Simulation summary

When AuYb2 (space group Pnma) is calculated with DFT-r2SCAN, the enthalpy of formation is -0.72 eV/atom.

When CoMnH (space group P4/mmm) is calculated with DFT-PBE, the enthalpy of formation is 0.03 eV/atom.

We ran DFT-r2SCAN on PtBaS (space group P63/mmc) and found that its enthalpy of formation is -1.32 eV/atom.

When WAlGdO6 (space group P-31c) is calculated with r2SCAN+U, the enthalpy of formation is -3.04 eV/atom.

When Tl2C15F2 (space group P321) is calculated with r2SCAN+rVV10, the enthalpy of formation is -0.38 eV/atom.

We ran DFT-r2SCAN on CuCsF6 (space group R-3m) and found that its enthalpy of formation is -1.64 eV/atom.

We ran DFT-PBE on Sm2MgO2Se2 (space group P42/nmc) and found that its enthalpy of formation is -2.49 eV/atom.

We ran vdW-DF-cx on SbAsP2Se6 (space group Cm) (no spin) and found that its enthalpy of formation is -0.07 eV/atom.

We ran r2SCAN+rVV10 on Sr3P2S8 (space group P-3) and found that its enthalpy of formation is -1.39 eV/atom.

When Fe3Na2O6 (space group C2/m) is calculated with r2SCAN+U+rVV10, the enthalpy of formation is -1.65 eV/atom.

We ran DFT-r2SCAN on CaSnN2 (space group I41/amd) and found that its enthalpy of formation is -0.51 eV/atom.

We ran DFT-r2SCAN on Pt2YKAs2 (space group P63/mmc) and found that its enthalpy of formation is -0.98 eV/atom.